Simulation summary

Calculations on W₆Ta [C2/m, monoclinic] (-3.6% biaxial strain in the (001) plane) with PBEsol yield a strain energy of 76.87 meV per atom and a direction-averaged in-plane stress σip (positive for tension) of -22.01 GPa.